Simulation summary

ScHf2Ni9 in R-3m by r²SCAN => total magnetic moment per atom 0.06 Bohr magnetons per atom
LiSr2AtO6 in C2/m by r2SCAN + spin-orbit coupling => VB spin splitting 0.00 meV, spin-splitting parameter α of the valence band 0.00 eV Å, spin splitting ΔCB 0.00 meV, conduction-band spin-splitting constant α 0.00 eV Å
ErBiCl6 in C2 by r2SCAN+rVV10 => electron effective mass m* 5.40 m_0
Fe2Ni8Pd in C2/m by r²SCAN => C44 131 GPa, C55 66.8 GPa, C66 130 GPa, C15 -17.5 GPa, C25 3.5 GPa, C35 22.9 GPa